Computed values

| Compound | Symmetry | System | Method | Result |
|---|---|---|---|---|
| Sc2Sb2SeS3Te2 | - | two-dimensional structure | DFT-PBEsol | lowest Γ-point phonon frequency excluding acoustic modes (imaginary reported as negative) 59.81 cm⁻¹ |
| zinc-blende gallium(III) arsenide | F-43m, cubic | +3% uniaxial strain parallel to [110] | GFN1-xTB (tight binding) | lowest Γ-point phonon frequency excluding acoustic modes (imaginary reported as negative) 199.9 cm⁻¹ |
| rock-salt scandium mononitride | - | (001) biaxial strain, ε = +1% | SevenNet-l3i5 (machine-learned potential) | lowest Γ-point phonon frequency excluding acoustic modes (imaginary reported as negative) 286.3 cm⁻¹ |
| CuPt-ordered Ga2PAs | R3m | +2% biaxial strain in the (0001) plane, other dimensions held | MACE-MPA-0 (machine-learned potential) | lowest Γ-point phonon frequency excluding acoustic modes (imaginary reported as negative) 73.77 cm⁻¹ |
| HgAs2O6 | P-31m, trigonal | (0001) biaxial strain, ε = +2.25% | DFT-PBEsol | lowest Γ-point phonon frequency excluding acoustic modes (imaginary reported as negative) 95.52 cm⁻¹ |
| HfTi6N7 | C2/m, monoclinic | - | SevenNet-0 (machine-learned potential) | lowest Γ-point phonon frequency excluding acoustic modes (imaginary reported as negative) 112.9 cm⁻¹ |
| LaLuAl2O6 | R32, rhombohedral | - | DFT-PBE | lowest Γ-point phonon frequency excluding acoustic modes (imaginary reported as negative) -108.9 cm⁻¹; mean electronic dielectric constant ε∞ 4.441; polarization-averaged long-wavelength refractive index 2.107; birefringence (ne − no) -0.033 |
| LiIn2Sn | Fm-3m | - | DFT-r2SCAN | lowest Γ-point phonon frequency excluding acoustic modes (imaginary reported as negative) 69.83 cm⁻¹ |